Calculated properties

Within DFT (PBEsol), Bi2Si2O7 (C2/m) (at 12 GPa) (remark: without LO-TO splitting) is found to have a top optical phonon of 985 cm-1.
IrRhSnTi (I-4m2, #119) was studied in PET-MAD-S 1.6 (machine-learned potential), where its volume equals 15.7 Å³/atom.
AlN7Sc6 (Immm, #71) (biaxially strained by +0.8% in the (001) plane) was studied in HSE12s, where its calculated band gap equals 1.32 eV.
Within hybrid DFT (HSE06), CuOSc2Zr (P4/mmm, #123) is found to have a lowest optical phonon at the zone centre (negative if imaginary) of 106.3 cm⁻¹.